First-principles data

With r²SCAN+rVV10, we obtain for the strontium uranium sulfide Sr2U3S8 (space group C2/m, no. 12) a Fermi-level density of states of 0.30 per eV per atom.
With r²SCAN shifted to the HSE06 gap, we obtain for the lithium magnesium fluoride Li3Mg2F7 (space group Cmc21, no. 36) a n(0) of 1.37, a high-frequency dielectric constant of 1.88, a 589 nm refractive index of 1.38, a double refraction at long wavelengths of 0.000, an optical birefringence at 589 nm of 0.000 and an Abbe value of 130.
With r²SCAN, we obtain for the francium iridium oxide FrIrO3 (space group P63/mmc, no. 194) a modulus of rigidity of 17.9 GPa, an elastic modulus of 46.9 GPa, a Poisson ratio (ν) of 0.31, a crystal density of 8.12 g/cm³, an incompressibility K of 31.8 GPa and a universal anisotropic index of 8.4.
With r²SCAN, we obtain for Ca2Ni3Sn5 (space group Ibam) a mean Ca Bader volume of 14.5 Å³, a mean Ni Bader volume of 17.4 Å³ and a mean Sn Bader volume of 25.8 Å³.
Calculations on Ca7As3N2 (space group Cmmm, no. 65) with r²SCAN+rVV10 yield a Fermi-level density of states of 0.39 per eV per atom.
With r²SCAN, we obtain for the barium calcium nitride BaCaN4 (space group C2, no. 5) an elastic stiffness constant C11 of 99.6 GPa, an elastic stiffness constant C12 of 35.3 GPa, an elastic stiffness constant C13 of 43.3 GPa, an elastic stiffness constant C22 of 72.1 GPa, an elastic stiffness constant C23 of 43.7 GPa and an elastic stiffness constant C33 of 97.7 GPa.
Calculations on the manganese rhodium tin oxide MnRhSnO6 (space group P42nm, no. 102) with r²SCAN+U yield a closest Mn–O contact distance of 1.89 angstrom, a closest Rh–O contact distance of 1.95 angstrom and a closest Sn–O contact distance of 2.03 angstrom.
With r²SCAN+rVV10, we obtain for KSnBrF2 (space group P21/m, no. 11) a cell volume per atom of 23.6 A^3/atom.
With r²SCAN+U, we obtain for Li2MnCr(PO4)2 (space group P21/m, no. 11) an unsigned quadrupole coupling constant (QCC) of Cr of 30.4 MHz and a highest Cr NQR frequency of 15.3 MHz.
With r²SCAN+U+rVV10, we obtain for the cesium lead manganese chloride Cs2PbMnCl6 (space group Fm-3m, no. 225) a mean Cs Bader volume of 39.0 Å³, a mean Pb Bader volume of 22.7 Å³, a mean Mn Bader volume of 11.0 Å³ and a mean Cl Bader volume of 32.2 Å³.
Calculations on K2Mn(SO4)2·2H2O (space group P-1, no. 2) with r²SCAN+U yield an elastic stiffness constant C45 of -5.1 GPa, an elastic stiffness constant C46 of -0.9 GPa and an elastic stiffness constant C56 of 2.8 GPa.
With HSE06, we obtain for the strontium rhodium niobium oxide Sr4RhNbO8 (space group Cmmm, no. 65) a calculated E_g of 3.26 eV.
Calculations on Ag2Se2O7 (space group P21/c, no. 14) with r²SCAN yield an average Bader charge of Ag of 0.82 e, an average Bader charge of Se of 2.90 e and an average Bader charge of O of -1.06 e.
With r²SCAN, we obtain for the zirconium niobium silicide ZrNbSi (space group Pnma, no. 62) an unsigned quadrupole coupling constant (QCC) of Nb of 15.0 MHz, a highest Nb NQR frequency of 2.34 MHz, a Si-site V_zz of -1.59 ×10²¹ V/m² and a η_Q(Si) of 0.11.
With r²SCAN, we obtain for the zirconium indium boride Zr3InB (space group Pm-3m, no. 221) an elastic stiffness constant C11 of 265 GPa, an elastic stiffness constant C12 of 46.6 GPa and an elastic stiffness constant C44 of 71.5 GPa.
Calculations on the cobalt gallium germanide Co2GaGe (space group P4/mmm, no. 123) with r²SCAN (remark: metallic, and in good metals electrons carry most of the heat) yield a Pugh's ratio B/G of 3.33, a compressional wave velocity of 5.28 km s⁻¹, a shear sound velocity of 2.44 km s⁻¹, a mean acoustic wave velocity of 2.75 km s⁻¹, a Θ_D of 360 K and an amorphous limit of the lattice thermal conductivity of 1.1 W m⁻¹ K⁻¹.